Simulation summary

Q: What does PBEsol give for a neutral C interstitial in BaFeAl3 (space group Pm-3m) (35-atom cell)?
A: The DOS within ~0.4 eV of EF is 0.356 states/eV per atom.

Task: estimate the LDA result for a neutral strontium vacancy defect in LiSr₂AgO₄ (lithium strontium silver oxide) (space group P4/mmm) (32-atom supercell, referenced to the pure elements) (remark: doubtful: it includes the strain energy of another functional's geometry).
Answer: defect formation enthalpy ΔHf 8.95 eV